Computed values

| Formula | Space group | Case | Method | Result |
|---|---|---|---|---|
| ordered In0.8Ga0.2P0.6Sb0.4 | R3m | - | GGA-PBEsol | lowest optical phonon at the zone centre (negative if imaginary) 26.60 cm⁻¹ |
| Ag3 S2 Ta1 Te2 | C2 | - | PET-OMat-S (machine-learned potential) | lowest optical phonon at the zone centre (negative if imaginary) 26.48 cm⁻¹ |
| K2Ag2ThS4 | C2/m | -1.6% uniaxial strain along [100] | HSE | lowest optical phonon at the zone centre (negative if imaginary) 58.12 cm⁻¹ |
| As1 F5 Na2 | I4mm | - | GGA-PBEsol | lowest optical phonon at the zone centre (negative if imaginary) -111.6 cm⁻¹; mean electronic relative permittivity 2.265; long-wavelength refractive index (mean over directions) 1.505; birefringence (extraordinary less ordinary index) -0.078 |
| CsRbBr2F2 | I4mm | - | B3LYP+SOC | lowest optical phonon at the zone centre (negative if imaginary) 40.06 cm⁻¹ |
| ordered Na0.5Li0.5AuPbTe2 | P2 | - | r²SCAN | lowest optical phonon at the zone centre (negative if imaginary) 20.21 cm⁻¹ |
| Mn3 Pb1 | Fm-3m | using the Mn3Ge cell parameters | r²SCAN | lowest optical phonon at the zone centre (negative if imaginary) 213.5 cm⁻¹ |
| WZrS2Se2 | P3m1 | - | r2SCAN+rVV10 | lowest optical phonon at the zone centre (negative if imaginary) 21.13 cm⁻¹ |
| Cr7 Mo1 | I4/mmm | (001) in-plane biaxial strain of +2% | MACE-MPA-0 (machine-learned potential) | lowest optical phonon at the zone centre (negative if imaginary) 149.2 cm⁻¹ |
| C1 Sc1 Y1 | P2/m | uniaxial [010] strain of +1.6% | r²SCAN | lowest optical phonon at the zone centre (negative if imaginary) 122.0 cm⁻¹ |
| K2SiCl6 | Fm-3m | - | r²SCAN | lowest optical phonon at the zone centre (negative if imaginary) 23.02 cm⁻¹ |
| CoInSi | P21/m | +1% biaxial strain in the (010) plane | GGA-PBEsol | lowest optical phonon at the zone centre (negative if imaginary) 106.6 cm⁻¹ |
| Ge4 Hf1 Ni2 V1 | P4mm | - | PET-OMat-S (machine-learned potential) | lowest optical phonon at the zone centre (negative if imaginary) 90.55 cm⁻¹ |
| Hf1 Ru2 Sb1 | P4/mmm | - | PET-MAD-S 1.6 (machine-learned potential) | lowest optical phonon at the zone centre (negative if imaginary) 91.21 cm⁻¹ |
| ordered Ge0.5Sn0.5S0.75Se0.25 | R3m | - | GGA-PBEsol | lowest optical phonon at the zone centre (negative if imaginary) 33.51 cm⁻¹ |
| InPb | P4/mmm | - | AM05 | lowest optical phonon at the zone centre (negative if imaginary) 45.98 cm⁻¹ |
| Ca4 Ga6 O13 | I-43m | using the Ca4Al6O13 cell parameters | GGA-PBEsol | lowest optical phonon at the zone centre (negative if imaginary) -64.32 cm⁻¹ |
| In3Ga5P2As6 | R3m | +2.4% shear strain between [1-100] and [0001] | GGA-PBEsol | lowest optical phonon at the zone centre (negative if imaginary) 25.27 cm⁻¹ |
| Mg2 Pb1 Se1 Te3 Zn1 | Amm2 | - | GGA-PBEsol | lowest optical phonon at the zone centre (negative if imaginary) 37.69 cm⁻¹ |
| cubic potassium tantalum oxide | - | +3.6% [001]/[110] shear strain | PET-OMat-S (machine-learned potential) | lowest optical phonon at the zone centre (negative if imaginary) -56.04 cm⁻¹ |
| IrRhZnAl | F-43m | -0.8% biaxial strain in the (110) plane | HSE | lowest optical phonon at the zone centre (negative if imaginary) 187.6 cm⁻¹ |
| Lu1 O2 Sc1 | R-3m | - | SevenNet-l3i5 (machine-learned potential) | lowest optical phonon at the zone centre (negative if imaginary) 108.1 cm⁻¹ |
| HfTiCoNi | Amm2 | - | SevenNet-0 (machine-learned potential) | lowest optical phonon at the zone centre (negative if imaginary) 80.79 cm⁻¹ |
| B19 TiPt | Pmma | +1.12% [100]/[010] shear strain | PET-OMat-S (machine-learned potential) | lowest optical phonon at the zone centre (negative if imaginary) 66.30 cm⁻¹ |
| Pt2ZrS4Te2 | P3m1 | on the lattice of Hf2ZrS4Te2 | r2SCAN+rVV10 | lowest optical phonon at the zone centre (negative if imaginary) 10.34 cm⁻¹ |
| Mg1 Pb1 Y1 Zn2 | I-4m2 | - | MACE-MPA-0 (machine-learned potential) | lowest optical phonon at the zone centre (negative if imaginary) 59.26 cm⁻¹ |
| 1T-tantalum(IV) sulfide | P-3m1 | - | DFT-LDA | lowest optical phonon at the zone centre (negative if imaginary) 232.1 cm⁻¹ |
| Al4 As1 B2 Sb5 | P3m1 | +2.25% [0001]/[1-100] shear strain | PET-OMAD-S (machine-learned potential) | lowest optical phonon at the zone centre (negative if imaginary) 29.58 cm⁻¹ |
| C15 NbCo2 | Fd-3m | - | HSE | lowest optical phonon at the zone centre (negative if imaginary) -98.97 cm⁻¹ |
| Ag4 I5 Na1 | I4/mmm | - | GFN1-xTB (tight binding) | lowest optical phonon at the zone centre (negative if imaginary) 19.95 cm⁻¹ |
| tetradymite-type Sb2SeTe2 | R-3m | - | r2SCAN+D3(BJ) | lowest optical phonon at the zone centre (negative if imaginary) 44.72 cm⁻¹ |
| Ga2 Hf6 Ni1 | P-62m | - | GGA-PBEsol | lowest optical phonon at the zone centre (negative if imaginary) 90.47 cm⁻¹ |